DFT results

A surface O atom (bonded to Si, and to Si of the adsorbate; 0.3 Å below the adsorbate-free surface's top heavy atom; one of 2 alike) beside the adsorbed product of the step O-H* + O-Si(OEt)3* → (O)2Si(OEt)2* + EtOH (earlier: Si(OEt)4 binds at O-H and loses OEt as EtOH) on amorphous SiO2 with 4.1 OH groups/nm² (adsorption density 0.69 nm⁻²) was studied in PBEsol ΔSCF on r2SCAN+rVV10 geometries (remark: its lab check passed, but had no case like this; one small patch, and a learned potential made the glass; the surface is metastable, as it has a lower form; the product may have lower forms), where its O 1s XPS peak position on a binding-energy scale zeroed at the adsorbate-free surface's vacuum level and calibrated with one measured line equals 538.25 eV and its EB(O 1s) − EB(substrate O 1s) equals 0.09 eV.